{"compound": "monoclinic HfO2", "space_group": "P21/c", "system": "Mg on Hf's site next to Ta on Hf's site, in its lowest form at each charge", "method": "DD-r2SCAN", "remark": "the supercell may bias an open shell's anisotropy; not checked against measurements", "∂E^f/∂ε_biax, (001) plane, tensile ε > 0, q = -2, E_F = VBM [meV/%]": -4, "formation energy change per unit tensile strain under [100] uniaxial stress, q = -2, E_F at the valence band maximum [meV/%]": -92}